- theta-phase CuAl2, (101)[010] symmetric tilt GB, Ag on Cu site, site of lowest segregation energy, one solute atom per 0.92 nm²: DFT-r2SCAN (remark: a lower structure of the clean boundary exists) d_min(Ag-Al) at the Ag solute 2.55 Å, d_min(Ag-Cu) at the Ag solute 2.58 Å, Voronoi volume of the Ag solute 14.2 Å3
- substitutional Ag at the Ni site of the Σ5 (310)[001] symmetric tilt grain boundary in CsCl-type NiAl, site of lowest segregation energy, one solute atom per 0.78 nm²: DFT-r2SCAN d_min(Ag-Al) at the Ag solute 2.62 Å, d_min(Ag-Ni) at the Ag solute 2.88 Å, Voronoi volume of the Ag solute 14.8 Å3
- Ag substituting for Sc at the Σ5 (210)[001] symmetric tilt grain boundary in L1_2-Al3Sc, site of lowest segregation energy, one solute atom per 1.12 nm²: DFT-r2SCAN d_min(Ag-Al) at the Ag solute 2.60 Å, d_min(Ag-Sc) at the Ag solute 2.92 Å, Voronoi volume of the Ag solute 17.9 Å3